Calculated properties

PBEsol gives AsGaNSb (Pmn21) a volume per atom of 19.5 Å3/atom. PBEsol+DMFT gives CoMgRuTa (F-43m) a largest long-lived d-shell local moment in the paramagnetic state of 0.067 Bohr magnetons, a maximum equal-time d-shell moment of 1.409 Bohr magnetons and a m*/m_band of 1.248. r2SCAN predicts that GeIrRuTi (I-4m2) has a N(E) within ~0.2 eV of E_F of 0.291 states/eV per atom and an average electron speed at the Fermi level of 6.175 10⁵ m/s. vdW-DF3-opt1 gives V4W (I4/m) a N(E) within ~0.2 eV of E_F of 1.400 states/eV per atom. PBEsol+DMFT predicts that MoVZr2 (R-3m) has a largest long-lived d-shell local moment in the paramagnetic state of 2.323 Bohr magnetons and a maximum equal-time d-shell moment of 2.782 Bohr magnetons. r2SCAN predicts that LaOSe2Te (P4/nmm) has a N(E) within ~0.2 eV of E_F of 0.145 states/eV per atom, a polycrystalline shear modulus in the Voigt-Reuss-Hill approximation of 29.77 GPa, an aggregate Young's modulus Y (VRH) of 77.25 GPa, a c11 of 119.2 GPa, a c12 of 74.85 GPa and a c13 of 27.77 GPa. r2SCAN+SOC predicts that CdP3SbSi2Zn (P1) has a mixing enthalpy with respect to I-4 CdZnSi2P4 and I-4 CdZnSi2Sb4 of 41.97 meV per atom. PBEsol predicts that As7B3Ga4 (R3m) has a lowest zone-centre optic mode frequency (negative when imaginary) of 40.39 cm^-1, an average lattice thermal conductivity at room temperature of 28.10 W/m-K, a lattice thermal conductivity κ_⊥ (normal to c) at room temperature of 31.57 W/m-K, a lattice contribution to the c-axis thermal conductivity at room temperature of 21.15 W/m-K and an average κ_L at room temperature (isotopically pure) of 28.85 W/m-K. LDA predicts that KNaTe2Zn (I-4m2) (remark: without LO-TO splitting) has a top zone-centre optical mode of 247 cm^-1. r2SCAN predicts that BPSi2 (I-42d) has a ΔE_f of -0.20 eV/atom. SevenNet-0 (machine-learned potential) gives thortveitite (scandium disilicate) (C2/m) a ΔE_f of -3.21 eV/atom. MACE-MPA-0+D3(BJ) (machine-learned potential) gives O6PbSnTi2 (I4mm) a K_0 of 49 GPa. r2SCAN gives SrSi (Pnma) (remark: doubtful) a bulk resistivity at room temperature of 42.1 μΩ-cm. HISS predicts that HgZn2SeTe2 (Imm2) (+1% uniaxial strain along [010], other dimensions held) (remark: without LO-TO splitting) has a top zone-centre optical mode of 199 cm^-1. PBEsol on HSE06 bands + SOC predicts that AlInN2 (Pmc21) (-2.4% biaxial strain in the (010) plane) has an isotropically averaged electron mobility μ_e at room temperature of 631.4 cm²/Vs, a mean mobility of electrons parallel to the strained plane at room temperature of 574.9 cm²/Vs, an electron mobility perpendicular to the strained plane at room temperature of 744.2 cm²/Vs, a one-third of the trace of the hole mobility tensor at room temperature of 35.06 cm²/Vs, a mean in-plane hole mobility at room temperature (plane of strain) of 49.61 cm²/Vs and a hole mobility perpendicular to the strained plane at room temperature of 5.941 cm²/Vs. TM gives MgSe2TeZn2 (Imm2) (remark: doubtful: it includes the strain energy of another functional's geometry) a ΔE_f of -0.67 eV/atom. HSEsol+SOC gives Al2Mg6N (Fm-3m) (on the lattice of Mg6In2N) a N(E) within ~0.2 eV of E_F of 0.396 states/eV per atom. MACE-MPA-0 (machine-learned potential) predicts that HfSe2 (Pca21) has a lowest zone-centre optic mode frequency (negative when imaginary) of 43.74 cm^-1. r2SCAN gives InAl3P2As2 (Amm2) (+3.6% uniaxial strain along [100], other dimensions held) a calculated band gap of 1.59 eV. r2SCAN+rVV10 gives AlGe2LaRu2 (P4mm) a volume per atom of 19.5 Å3/atom. Hartree-Fock+SOC gives HfS4Sr2 (Pbam) (+1% uniaxial strain along [010], other dimensions held) a calculated band gap of 8.78 eV. PBEsol gives SrPtAl3 (I4mm) a lowest zone-centre optic mode frequency (negative when imaginary) of 93.80 cm^-1, a phonon contribution to the basal-plane electrical resistivity at room temperature of 14.38 μΩ-cm, a 300 K lattice-scattering resistivity along c of 16.13 μΩ-cm, a dimensionless electron–phonon coupling λ_el-ph of 0.376 and an electronic MFP λ_e (T = 300 K) of 9.206 nm. GW (G0W0@PBE) gives AsCuLa2S5 (Ima2) (on the lattice of La2CuSbS5) a calculated E_g (direct) of 2.434 eV. As measured, Fe3Pt (Pm-3m) has a saturation moment per atom of 2.2 μB (Cu3Au (L1_2) type, ordered, extrapolated to 0 K, magnetization). HSE06 gives L12 Fe3Pt a magnetic moment of 2.46 Bohr magnetons per atom. MACE-MPA-0 (machine-learned potential) gives Ag2LaZn (R-3m) (remark: without LO-TO splitting) a top zone-centre optical mode of 140 cm^-1. rev-vdW-DF2 predicts that MoN3Ta2 (R32) (+2% uniaxial strain along [0001]) has a volume per atom of 10.6 Å3/atom. r2SCAN predicts that CsF6FrPb2 (Fm-3m) (-2.4% biaxial strain in the (111) plane) has a lowest zone-centre optic mode frequency (negative when imaginary) of -87.62 cm^-1. r2SCAN predicts that Cs2HgP2Rb2 (R-3m) has a ΔE_f of -0.46 eV/atom. LDA gives C4NbV3 (Pmmm) a N(E) within ~0.2 eV of E_F of 0.522 states/eV per atom. SCAN gives AgLiNaSb (P63mc) (+0.5% biaxial strain in the (0001) plane) a calculated band gap of 0.00 eV. HSE06 predicts that MgPbS4SnZn (P2/m) (+1.2% uniaxial strain along [010]) has a calculated band gap of 0.48 eV. rVV10 gives Sc3Br2ClI6 (Cm) a ΔE_f of -1.58 eV/atom.